Formula, Case, Functional, Pb-Br distance [Å], Shortest Pb–OH2 bond length [Å], Longest Pb–water bond distance [Å]
aqueous-phase [PbBr(H₂O)₄]+, "roughly square pyramidal, singlet", B3LYP-D4/C-PCM with no outer waters, 2.899, 2.533, 2.724